Computed values

In₄BNP₄ in R3m by MACE-MPA-0 (machine-learned potential) → Voigt–Reuss–Hill shear modulus 25.98 GPa, VRH Young's modulus 70.01 GPa, C11 111.6 GPa, C12 56.93 GPa, C13 51.40 GPa, C33 151.1 GPa